Calculated properties

At the hybrid DFT (HSE06) level, PbGeSn4S4TeSe [Cm] shows a computed energy band gap of 1.2 eV. At the hybrid DFT (HSE06) level, ScKSe2(11-20) [P-3m1, #164] (13.7 Å film) shows a nearest-neighbor distance averaged over all atoms of 2.785 angstrom, a vertical distance between the film's topmost and bottommost nuclei of 12.76 angstrom and a minimum distance between any two atoms of 2.550 angstrom. At the DFT (r2SCAN) level, the point defect Fe(Si) in Sn6SiO8 [F-43m, #216] (1 in 4) (remark: doubtful) shows a net μ_spin per cell of 4.001 μ_B. At the DFT (PBEsol) level, a neutral Co vacancy (next to 2 Al, 8 Co and 2 Ti) in TiCo6Al [P4/mmm] (32-atom cell) shows an average displacement of first-nearest-neighbor atoms away from the defect site of -0.016 angstrom and a maximum change in position of a host atom of 0.121 angstrom. According to PET-MAD-S 1.6 (machine-learned potential), the (110) surface of V5Pd7 [C2/m] (10.3 Å film) has a surface energy γ of 2.3 J m-2. At the EAM (force field) level, PtTa(110) [P4/mmm, #123] (5.9 Å film) shows a surface energy γ of 2.0 J m-2. At the TPSS level, Cu4C4N4SeS3 [R3m, #160] (remark: doubtful: it includes the strain energy of another functional's geometry) shows an alloy formation enthalpy from the R3m parent compounds CuCNS and CuCNSe of 1.457 meV/atom. At the DFT-LDA level, Pd substituting for Zn in ZnTe [F-43m] (1 in 16) (remark: doubtful: the moment doesn't fit the electron count, so bands are partly filled on this k-mesh) shows a net μ_spin per cell of 0.879 μ_B and a largest atomic spin magnetic moment of 0.287 μ_B. According to DFT (r2SCAN), a (001) film of Hf2Sn (about 14 Å thick, with Zr for the outermost Hf) has a density of states within about 0.2 eV of the Fermi energy of 1.321 states/eV per atom. At the DFT (r2SCAN) level, a (110) slab of ZnBa2 (about 12 Å thick, with Ca for the outermost Ba) shows a density of states within about 0.2 eV of the Fermi energy of 0.937 states/eV per atom. At the DFT (r2SCAN) level, the point defect In(Bi) in BiZnTi6 [Pm-3, #200] (1 in 4) shows a density of states within about 0.4 eV of the Fermi energy of 1.298 states/eV per atom. According to MS-PBEl, C15 Mo2Zr [Fd-3m, #227] has an optical reflectance for 589 nm light of 65.10 %, a refractive index n (λ = 589 nm) of 4.297, an extinction coefficient κ (λ = 589 nm) of 4.603, a refractive index n (λ = 193 nm) of 1.050 and an extinction coefficient κ (λ = 193 nm) of 2.832. At the DFT (PBEsol) level, CdPb2Se2Te [P-3m1, #164] shows an elastic tensor component C13 of 44.51 GPa, an elastic tensor component C33 of 76.61 GPa, an elastic tensor component C44 of 29.85 GPa, a ν (Hill average) of 0.326, an isotropic aggregate VP of 3.232 km s⁻¹ and a shear sound speed (polycrystalline) of 1.641 km s⁻¹. At the DFT (r2SCAN) level, a neutral Ta vacancy (site 1 of 3) in Ta4Nb3VC8 [P2/m] (32-atom cell) shows an average displacement of first-nearest-neighbor atoms away from the defect site of 0.065 angstrom and a maximum change in position of a host atom of 0.137 angstrom. At the rev-vdW-DF2 level, the (001) surface of Nb2Pt3 [Immm] (7.1 Å film) shows a work function of 5.6 eV. At the DFT (PBEsol) level, AlV2N(11-20) [P6_3/mmc, #194] (4.3 Å film) shows a computed energy band gap of 0.0 eV.